Simulation summary

1. 4H-silicon carbide, defect pair of a carbon monovacancy and antisite silicon on the carbon sublattice (V$_\text{C}$–Si$_\text{C}$), 4H, q = +1, S = 1/2, C(k)–C(k) sites, approx. C1 symmetry: PBEsol on HSE06 geometries total spin-up minus spin-down population of the C atoms 0.37 electrons, total spin-up minus spin-down population of the Si atoms 0.63 electrons